First-principles data

## triclinic Ga4Ag8Sr in P-1, No. 2, Li_Ag (10-fold site), site fraction 1/16
r2SCAN meta-GGA results
DOS near EF (about ±0.4 eV): 0.288 states/eV per atom

## orthorhombic Ni5PtFe6 in Cmmm, No. 65, neutral V_Fe (next to 4 Fe, 6 Ni and 2 Pt), 36-atom simulation cell
optPBE-vdW results
DOS near EF (about ±0.4 eV): 0.877 states/eV per atom
spin polarization near EF: -42.67 %
total spin magnetic moment of the cell: 55.85 μB
largest atomic spin magnetic moment: 2.758 μB

## Sc2Pt4SiGe in Amm2
DFT (PBEsol) results
DOS near EF (about ±0.4 eV): 0.303 states/eV per atom
Voigt–Reuss–Hill shear modulus: 72.19 GPa
Hill-averaged Young's modulus: 191.7 GPa
highest Γ-point phonon frequency of the simulation cell: 378.7 cm^-1
alloy formation enthalpy from the Cmcm parent compounds ScPt2Si and ScPt2Ge: 2.876 meV atom⁻¹
ν (Hill average): 0.328

## orthorhombic ordered HfS0.5Se1.5 in Pmn2_1, No. 31, sheet, layer count 3
HISS results
remark: doubtful
EA: 4.89 eV

## triclinic ordered ZnSi0.5Ge0.5P1.5Sb0.5 in P1, No. 1
HISS results
shear sound speed (polycrystalline): 3.497 km/s
θD from the mean sound velocity: 417.4 K

## tetragonal LuGe2TaO8 in I-4, No. 82, S_O (site 2 of 2), site fraction 1/16
HSE06 hybrid DFT results
calculated widest gap in the density of states around EF: 3.800 eV
calculated HOMO-LUMO gap: 3.800 eV

## orthorhombic ZnCuBa2 in Amm2, No. 38
DFT (PBEsol) results
DOS near EF (about ±0.2 eV): 0.807 states/eV per atom
average band velocity magnitude at EF: 3.462 10⁵ m/s
Voigt–Reuss–Hill shear modulus: 7.36 GPa
Hill-averaged Young's modulus: 19.50 GPa
ν (Hill average): 0.325
aggregate compressional wave velocity VP: 2.327 km/s

## rhombohedral PuSrO4 in R-3m, No. 166, Ta_Pu, with 25% tantalum
SOGGA results
remark: doubtful
DOS near EF (about ±0.4 eV): 0.430 states/eV per atom
spin polarization near EF: 99.47 %